Computed values

crystal; symmetry; functional; DOS within ~0.2 eV of EF [states/eV per atom]
MgYPd4Sn2; R-3m; optPBE-vdW; 0.407